{"compound": "Cl substituting for Rh at the Σ5 (310)[001] symmetric tilt grain boundary in RhAl with the CsCl structure", "system": "substituting for Rh 1.2 Å from the boundary plane, one solute atom per 0.84 nm²", "method": "DFT (r2SCAN)", "remark": "not checked against measurements; the solute relaxes over 1 Å off that site", "energy of the segregated solute minus that of the solute on a substitutional site in bulk RhAl [eV]": -1.98}
{"compound": "Cu substituting for Al at the coincidence interface of RhAl(110) with O-terminated α-quartz SiO2(0001)", "system": "substituting on the most open Al site, one solute atom per 1.25 nm², matched at 10:6 surface cells, rotated by 0°, SiO2 strained by 0.9% and -1.1%", "method": "DFT (r2SCAN)", "remark": "not checked against measurements; an idealized interface, with no sites tried inside the SiO2; the partner has distorted", "energy of the segregated solute minus that of the solute on a substitutional site in bulk RhAl [eV]": 1.28}